First-principles data

## Dion–Jacobson layered perovskite CsLaNb$_{2}$O$_{7}$, +0.75% strain applied along the [001] axis
PBEsol results
energy relative to the unstrained cell: 0.137 meV/atom
uniaxial stress, positive in tension: 0.547 GPa

## Cu2CoSnSe4 [C2], +2% biaxial strain in the (001) plane
PBE results
lattice constant a: 8.217 Å
lattice constant b: 11.64 Å
lattice constant c: 5.697 Å
density: 5.430 g/cm³
mean distance to the nearest neighbour: 2.447 Å
shortest distance from Sn to its first shell of neighbours: 2.646 Å
expt.: unstrained Cu2CoSnSe4 (tetragonal, I-42m): density 5.6699 g/cm³ (X-ray density)